GGA-PBE predicts that B₄C [Cm] has a shear modulus of 199 GPa and a Young's modulus of 466 GPa. Experiment gives B4C (R-3m) a shear modulus of 188 GPa (ceramic, hot pressed) and a Young's modulus of 441 GPa (ceramic, hot pressed).
r2SCAN+U gives MnWMoO₇ [R3] an energy of formation of -2.0 eV/atom.
r2SCAN+U predicts that BeV₂O₆ [P-1] has a net moment of 0.0 μB/atom.
HSE predicts that UZrN₂ [R-3m] has a density of 11.27 g/cm³.
r2SCAN+rVV10 predicts that RbGdTeS [Pmmn] has an energy of formation of -1.9 eV/atom.
r²SCAN gives Li5CuS3 [Cccm] a net moment of 0.0 μB/atom.
r²SCAN gives Mg₆Sn₂Ge [P-3m1] a net moment of 0.0 μB/atom.
GGA-PBE gives Gd₂ScAs₂ [P4/mbm] a volume of 23 Å³/atom.
HSE gives CaGaAlSe₄ [I-4] a net moment of 0.0 μB/atom.
r²SCAN predicts that LaRh₂In₂ [P4/nmm] has a calculated band gap of 0.0 eV.
GGA-PBE predicts that KBrF₄ [I4/mcm] has a calculated least direct gap of 3.24 eV.
r2SCAN+U gives RhVO4 [Cmcm] (element: Li) a mean binding energy of Li in the voids of 2.34 eV per atom, a mean voltage on filling with Li of 2.34 V, a swelling on filling with Li of 1.8 %, a Li atoms taken up per formula unit of 1 and an energy above rivals once filled with Li of 113 meV per atom.
r²SCAN gives Sr₆Au₂Pb [Immm] a net moment of 0.0 μB/atom.
r²SCAN gives PbHf₂O₆ [P4₂/mnm] a calculated band gap of 2.2 eV.
r²SCAN gives Ti3Mn3BP2 [P-62m] (no spin) an energy of formation of -0.9 eV/atom.
r²SCAN predicts that Sr₃In₂P₄ [Pnnm] has a density of 4.20 g/cm³, an energy above competing phases of -14 meV/atom and a cohesive energy of 3.66 eV/atom. As measured, Sr3In2P4 (Pnnm) has a density of 4.28 g/cm³ (orthorhombic, X-ray density).
r²SCAN predicts that BaTl [Pm-3m] has a density of 7.17 g/cm³, an energy above competing phases of -42 meV/atom and a cohesive energy of 2.59 eV/atom.
r2SCAN+U gives Mn₆Ge₁₁O₂₈ [P-1] a volume of 11 Å³/atom.
HSE gives Na₃AuSe₂ [R-3c] a calculated band gap of 2.9 eV.
r²SCAN predicts that Zr₃Si₂ [P4/mbm] has an energy of formation of -0.9 eV/atom. When Zr3Si2 (P4/mbm) is measured, the formation enthalpy is -385 kJ/mol (298 K).
r²SCAN gives Sm₃Bi₅ [I4/mmm] an energy of formation of -0.8 eV/atom.
r²SCAN predicts that Pd₅TlSb [P4/mmm] has a net moment of 0.0 μB/atom.
r2SCAN+U predicts that Na2Ca3V2F12 [C2/m] has a volume of 14 Å³/atom.
r2SCAN+U gives Tl₃Mo₂F₉ [R3m] a largest atomic moment of 1.64 μB, a magnetisation of 0.00 T and a lead of parallel spins over the best other order of -51 meV per magnetic atom.